crystal	space group	system	theory	remark	result
Bi₃O₄I	P4/mmm	-	MACE-MPA-0 (machine-learned potential)	without LO-TO splitting	highest optical phonon frequency at Γ 468 cm^-1
PdMnCo₂	P4/nmm	-	MS1	doubtful: it includes the strain energy of another functional's geometry	E_f -0.11 eV atom⁻¹
MoF6	Pnma	+0.75% uniaxial strain along [001]	HSE06+D3(BJ)	-	theoretical energy band gap 5.78 eV
ScHfIn4	F-43m	-	PET-OMAD-S (machine-learned potential)	-	speed of sound (longitudinal, polycrystalline) 3.963 km s⁻¹; polycrystalline shear wave velocity 2.145 km s⁻¹; Debye temperature (elastic) 254.3 K
Be₂HgMgCd₄Te₈	Imm2	+2.4% shear strain between [001] and [010]	DFT-PBEsol	-	harmonic mean of the directional hole effective masses 0.201 m₀; strain energy Es 1.285 meV per atom; shearing stress (τ) 0.557 GPa
CuCoIrW	F-43m	-	r2SCAN-L	-	magnetic moment per atom 0.28 Bohr magnetons per atom
La2Mn17	R-3m	-	DFT-PBEsol	doubtful	theoretical density 8.202 g/cm3; average nearest-neighbour interatomic distance 2.400 Å; a 8.610 Å; lattice parameter c 11.46 Å; d_avg (Mn site to first-shell neighbours) 2.501 Å
Nb₃ScYC₄	Cm	-1.2% biaxial strain in the (001) plane	HISS	-	density of states N(E) averaged over approximately EF ± 0.2 eV 0.228 states/eV per atom